Computed values

| Formula | Symmetry | Theory | Remark | Result |
|---|---|---|---|---|
| DyRhBi | P6̄2m | r2SCAN meta-GGA | - | E_form -0.84 eV atom⁻¹ |
| RbCuS₄ | C2/c | r2SCAN meta-GGA | - | magnetic moment per atom 0.00 μ_B/atom |
| Sr₃Ga₂Si₂ | Immm | r2SCAN meta-GGA | - | volume 26.9 Å^3/atom |
| Li₂HgCd | Fm3̄m | linear response in r²SCAN | - | e-ph coupling parameter λ from the r²SCAN meta-GGA 0.59 |
| CaN8 | Im-3m | r2SCAN meta-GGA | - | magnetic moment per atom 0.00 μ_B/atom |
| Sr₃As₁₁P₃ | P2₁ | r²SCAN+rVV10 | - | crystallographic density Dx 4.54 g cm⁻³; formation energy with respect to competing phases 41 meV per atom; cohesive energy per atom 3.45 eV atom⁻¹ |
| Mg₂NbN₃ | P1̄ | r2SCAN meta-GGA | without LO-TO splitting | maximum zone-center phonon frequency (no LO-TO splitting) 728 cm⁻¹ |
| chalcopyrite silver gallium diselenide | - | r²SCAN+rVV10 | - | CBM effective mass 0.11 m₀ |
| BaGeTeS | Pmn2₁ | HSE06 hybrid DFT | - | calculated minimum direct energy gap 1.35 eV |
| zinc blende silver(I) iodide | - | DD-r²SCANH with spin-orbit coupling | - | DD-r2SCANH minimum direct gap minus fundamental gap 0.00 eV |
| Na₄CdAs₂ | R3̄m | a calculation of effective masses (r²SCAN on HSE06's structure, without spin-orbit coupling) | - | lowest hole effective mass in any crystal direction 1.15 m₀; hole effective mass in the heaviest direction 1.67 m₀; vertical energy spacing from the valence band edge to the next band below 0.00 eV; minimum energy separation to the next conduction band for states near the CBM 2.29 eV; minimum splitting between the top two valence bands near the VBM 0.00 eV; average effective mass of the heavier carrier (r2SCAN) 1.28 m₀ |
| KYTe2 | R-3m | r²SCAN+rVV10, averaged at 300 K | - | average hole effective mass 0.53 m₀ |
| KNa₂Nb₃O₉ | P3c1 | r²SCAN+rVV10 | - | E_form -2.78 eV atom⁻¹ |
| LiInSiSe₄ | P222₁ | r²SCAN+rVV10 | - | crystallographic density Dx 4.26 g cm⁻³; formation energy with respect to competing phases 96 meV per atom; cohesive energy per atom 3.56 eV atom⁻¹ |
| RbLa₂CuTeS₃ | Cmcm | HSE06 hybrid DFT | - | calculated minimum direct energy gap 2.42 eV |
| LaCuZnAs₂ | P3m1 | DD-r²SCANH with spin-orbit coupling | - | DD-r2SCANH minimum direct gap minus fundamental gap 0.56 eV |
| W₂B₂Se₅S | P3m1 | rev-vdW-DF2 | - | E_form -0.43 eV atom⁻¹ |
| SrPbS2 | R-3m | vdW-DF-cx | - | E_form -1.42 eV atom⁻¹ |
| Cs2NaAlCl6 | Fm-3m | DFT-LDA | - | reflectivity at 58.4 nm (TDDFT) 12.1 %; reflectivity at 30.4 nm (TDDFT) 0.35 %; absorption length at 58.4 nm (TDDFT) 10.8 nm; absorption length at 30.4 nm (TDDFT) 122.3 nm; ratio of the absorption depth at 30.4 nm to that at 58.4 nm 11.3 |
| lithium hexafluorophosphate (LiPF₆) | R3̄ | r²SCAN+rVV10 | - | volume 13.0 Å^3/atom |
| CdAuSeCl | C2/m | r²SCAN+rVV10 | without LO-TO splitting | maximum zone-center phonon frequency (no LO-TO splitting) 248 cm⁻¹ |
| C11b HfPd₂ | - | linear response in r²SCAN | - | e-ph coupling parameter λ from the r²SCAN meta-GGA 0.29 |
| HoAg₂Ga | F4̄3m | r2SCAN meta-GGA | - | E_form -0.33 eV atom⁻¹ |
| Li₂SrCd₂ | I4/mmm | r²SCAN+rVV10 | - | energy width of the hyperbolic regime 0.00 eV; C*ab 14; perceptual lightness L* 89; color coordinate a* 1; b* value 14; lowest of the three principal plasma energies 5.35 eV |